{"formula": "bare, unpassivated (-111) surface of the monoclinic polymorph of HfO2", "case": "surface O atom (bonded to 3 Hf, and to O of the adsorbate; 0.7 Å below the adsorbate-free surface's top heavy atom) beside adsorbed atomic O, at a coverage of 0.76/nm²", "xc": "r²SCAN on r²SCAN+rVV10 geometries", "remark": "less sure, as electrons probably drifted into a level that the hole pulls down", "Bader charge of O (with the core hole, counting its charge) [e]": -0.46}
{"formula": "monoclinic ZrO2", "sg": "P2_1/c", "case": "calcium-on-zirconium substitution complexed with a silicon-on-zirconium substitution (Ca_Zr–Si_Zr), charge -2, atom: O with 1 Si at 1.62 Å, 1 Zr at 2.02 Å and 1 Ca at 2.32 Å, 1.6 Å from the defect", "xc": "DFT (r2SCAN)", "Bader charge of O (ground state) [e]": -1.49, "change in the Bader charge of O (from the perfect crystal) [e]": -0.19}